DFT results

At the r²SCAN level, neutral W_Al in W₅AlN₆ (P3m1) (48-atom host supercell, chemical potentials taken from the elemental phases) (remark: doubtful) shows a defect formation energy of 2.7 eV.
According to MACE-MPA-0 (machine-learned potential), neutral In_Sc (site 2 of 2) in ordered Sc₀.₂₅In₀.₂₅Al₀.₅N (P3m1) (48-atom host supercell, chemical potentials taken from the elemental phases) has a defect formation energy of 3.5 eV.
At the TM level, a neutral Al-on-Sb antisite (next to 2 Ga and 2 In) in InGa2AlSb4 (P-4m2) (32-atom cell, from the pure elements) (remark: doubtful: it includes the strain energy of another functional's geometry) shows a defect formation energy of 1.7 eV.
According to r²SCAN, neutral v_Cu in Y₂AuCuSi₂ (P6̄m2) (24-atom host supercell, chemical potentials taken from the elemental phases) has a defect formation energy of 1.3 eV.
At the MS0 level, neutral v_Ga in ZrAuGa₂ (P4/mmm) (32-atom host supercell, chemical potentials taken from the elemental phases) (remark: doubtful: it includes the strain energy of another functional's geometry) shows a defect formation energy of 1.7 eV.
At the LDA level, neutral Ti_Mo (site 3 of 3) in TiMo₃Ge₇Si (Pm) (24-atom host supercell, chemical potentials taken from the elemental phases) shows a defect formation energy of -0.3 eV.
According to HSE06, neutral v_Y (4-fold site) in Y₄InS₂ (P2₁/m) (28-atom host supercell, chemical potentials taken from the elemental phases) (remark: doubtful: it includes the strain energy of another functional's geometry) has a defect formation energy of 2.3 eV.
According to HSE06, a neutral P vacancy in Y4AsPSe2 (P2/m) (32-atom cell, from the pure elements) (remark: doubtful: it includes the strain energy of another functional's geometry) has a defect formation energy of 4.5 eV.
According to optPBE-vdW, neutral Ti_Nb in HfTi₂NbN₄ (P4mm) (32-atom host supercell, chemical potentials taken from the elemental phases) (remark: doubtful: it includes the strain energy of another functional's geometry) has a defect formation energy of -1.6 eV.
At the PET-MAD-S 1.6 (machine-learned potential) level, neutral Nᵢ in TaNb₆MoC₄ (P3m1) (48-atom host supercell, chemical potentials taken from the elemental phases) shows a defect formation energy of -2.5 eV.
According to PET-OMat-S (machine-learned potential), neutral v_Al in CrPt₂Al (P4/mmm) (32-atom host supercell, chemical potentials taken from the elemental phases) has a defect formation energy of 2.5 eV.
At the PET-OMat-S (machine-learned potential) level, neutral v_Pt (next to 9 Pt and 3 W) in WPt₅ (R32) (supercell size: 24 atoms, chemical potential limit: W-rich) shows a defect formation energy of 1.1 eV.